Within r²SCAN, Al₃Ca₂Si₃O₁₃ in No. 11 is found to have a volume of 10.7 A^3/atom.